Simulation summary

Task: estimate the DFT (PBE) result for rhombohedral Mn3SeO6 [No. 146].
Answer: magnetic moment 0.70 μB per atom

Q: What does DFT (PBE) give for SrGaAl2Si [P-3m1]?
A: The DOS near EF (about ±0.2 eV) is 0.306 states/eV per atom, the Hill shear modulus is 25.63 GPa, the E_Hill is 65.91 GPa, the elastic tensor component C11 is 93.12 GPa, the elastic tensor component C12 is 44.28 GPa and the elastic tensor component C13 is 26.01 GPa.

Task: estimate the r2SCAN meta-GGA result for Pb3Zr2TiO9 [Amm2] (-1.5% biaxial strain in the (100) plane).
Answer: longest Pb bond length in the first coordination shell 2.757 Å and out-of-plane strain normal to (100) 1.224 %

Q: What does HSE06@PBE give for monoclinic Cs3BrI2 [No. 12] (+3% biaxial strain in the (010) plane)?
A: The calculated lowest direct bandgap is 4.758 eV.